Formula & Symmetry & Case & Theory & Calculated largest spacing between adjacent energy levels near the Fermi level [eV] & Calculated E$_{LUMO}$ − E$_{HOMO}$ [eV] \\
\hline
orthorhombic LiBC$_{2}$O$_{4}$F$_{2}$ & Cmcm, No. 63 & neutral point defect V$_{\mathrm{C}}$, periodic cell with 40 atoms & B3PW91 & 5.047 & 5.047 \\
tetragonal SnGe$_{2}$Si$_{13}$ & P-42m, No. 111 & point defect P$_{\mathrm{Ge}}$ (site 1 of 2), 1 out of 4 & HSE06 & 0.857 & 0.000 \\